## CrRh4Ga3 (R-3m), neutral Ga vacancy (14-fold site), 32-atom cell
GGA-PBEsol results
density of states within about 0.4 eV of the Fermi level: 0.572 states/eV per atom
spin polarisation near the Fermi level: 58.23 %
net spin moment of the cell: 11.05 μB
largest spin moment on one atom: 2.545 μB

## Cu3Au-type TiIr3, Ta_Ti defect, 1 of 8 replaced
HSE results
density of states within about 0.4 eV of the Fermi level: 0.488 states/eV per atom

## monoclinic Bi2Sb4Se4Te5 (Cm, monoclinic), 2D sheet, 2 layers thick
HISS results
remark: doubtful
ionization potential: 5.09 eV

## orthorhombic Mg2CdY3Cu3 (Amm2, orthorhombic)
PET-MAD-S 1.6 (machine-learned potential) results
transverse speed of sound in a polycrystal: 2.208 km/s
elastic Debye temperature: 265.9 K

## VRh2Pt (Ama2)
HISS results
theoretical band gap: 0.00 eV

## Ti2Ge, slab model of the (10-10) surface, thickness ≈ 12 Å, Ni substituted for the outermost Ti
HISS+SOC results
remark: doubtful: this k-mesh is coarse for a metal
work function: 5.13 eV

## tetragonal CoNi3CuAl5 (P4mm, tetragonal)
r²SCAN results
density of states within about 0.4 eV of the Fermi level: 0.358 states/eV per atom
spin polarisation near the Fermi level: 1.38 %
largest spin moment on one atom: 0.723 μB

## half-Heusler TaCoSn (F-43m, cubic), Mo_Ta defect, 1 of 8 replaced
GGA-PBEsol results
substitution energy: 1.48 eV

## orthorhombic CdHgOSe(1 0 0) slab (Pca21, orthorhombic), 13.4 Å thin film
HSE12s+SOC results
remark: doubtful: this k-mesh is coarse for a metal
ionization potential: 5.83 eV

## BiSb3SeTe5, Pb substituting for Sb (site 2 of 3) in a sheet, 1 in 6
r²SCAN results
lattice constant a: 4.282 Å
lattice constant b: 7.435 Å
height between the outermost atoms: 7.557 Å
mean distance from the doped site to its 6 nearest neighbours: 3.190 Å
change in area per atom: 0.328 %

## TiNi4Al5 (P4/mmm), (110) surface, 8.0 Å film
HSE results
density of states within about 0.2 eV of the Fermi level: 0.375 states/eV per atom

## trigonal PtBi2 (P-3m1, trigonal)
SCAN results
density of states within about 0.4 eV of the Fermi level: 0.551 states/eV per atom